Simulation summary

a free-standing (-111) film of 6 cation layers cut from monoclinic (P21/c) ZrO2, bare, doped with 2 Sc for Zr and 1 O vacancy per 44 Å² cell, dopants in the second cation layer
functional: LDA on r2SCAN+rVV10 geometries
remark: not checked against measurements; includes a move of the O vacancy to the surface
solution energy of Sc taking up bixbyite Sc2O3 and giving off monoclinic ZrO2: 0.407 eV per Sc
change in E_vac(dopant side) − E_vac(far side) due to doping: -0.58 eV